Simulation summary

CH3O* on Ir(111), supercell area of 1.03 nm² by rev-vdW-DF2 -> work function for an areal density of 8.7 adsorbates per nm² 4.09 eV, Bader net charge per adsorbed species (mean) at 8.7/nm² -0.41 e, work function for an areal density of 9.7 adsorbates per nm² 4.13 eV, Bader net charge per adsorbed species (mean) at 9.7/nm² -0.40 e, work function for an areal density of 10.7 adsorbates per nm² 4.11 eV, Bader net charge per adsorbed species (mean) at 10.7/nm² -0.40 e
one H atom on free-standing pristine monolayer h-BN by transition-state theory on rev-vdW-DF2 on r2SCAN+rVV10 geometries (remark: not checked against measurements; bonds of the sheet break open; the atom probably desorbs more easily than it passes; rough, by a factor of ten or more; no tunnelling) -> log_10[k(25 °C)/s⁻¹] for crossing the sheet-penetration barrier from the site where it lands -40.6, log_10[k(400 °C)/s⁻¹] for crossing the sheet-penetration barrier from the site where it lands -11.7